Computed values

formula, case, theory, remark, result
Si diffusion along the Σ7 (321)[-111] symmetric tilt grain boundary in bcc Mo, -, r2SCAN meta-GGA, this method missed its lab check, "relative energy of substitutional Si, referenced to the most stable Si state there 0.00 eV; energy of the Si–vacancy pair on the Mo lattice sites above the Si ground-state configuration there 1.28 eV; energy difference between the Si interstitial or interstitialcy and the most stable state of Si there 0.86 eV"
Si diffusion along the (11-24)[1-100] symmetric tilt grain boundary in hcp Ru, -, RPBE, the same calculation in r2SCAN missed its lab check, "relative energy of substitutional Si, referenced to the most stable Si state there 0.06 eV; energy of the Si–vacancy pair on the Ru lattice sites above the Si ground-state configuration there 1.30 eV; energy difference between the Si interstitial or interstitialcy and the most stable state of Si there 0.00 eV"
Si interface diffusion at the Mo(110) ∥ β-Si₃N₄(0001) CSL interface, "matched at 15:2 surface cells, rotated by 19.5°, Si3N4 strained by 3.6% and 1.5%", RPBE, the same calculation in r2SCAN missed its lab check; an idealized interface, "relative energy of substitutional Si, referenced to the most stable Si state there 0.00 eV; energy of the Si–vacancy pair on the Mo lattice sites above the Si ground-state configuration there 0.64 eV; energy difference between the Si interstitial or interstitialcy and the most stable state of Si there 0.82 eV"